Simulation summary

In dangling bond (backed by two P and one O) with added OH near the interface of Al2O3 on In-terminated InP(001), 0.4 Å into the InP from interface 1, its upper cation-terminated (001) face against Al2O3
functional: r2SCAN
remark: one site in one model; includes a wider rearrangement of the stack; the site was built around H, so may be tight; a lower structure may be missing; the passivant also bonds to other atoms; not checked against measurements
passivation reaction energy (negative if exothermic) exchanging atoms with O2 molecules and H2 molecules (Fermi level at mid-gap of InP): -3.22 eV
passivation reaction energy (negative if exothermic) from H2O, releasing 1/2 H2 (Fermi level at mid-gap of InP): -0.73 eV